{"formula": "1T-HfS2", "sg": "P-3m1", "case": "-1.5% uniaxial strain along [11-20]", "xc": "QSGW", "computed direct band gap [eV]": 3.126}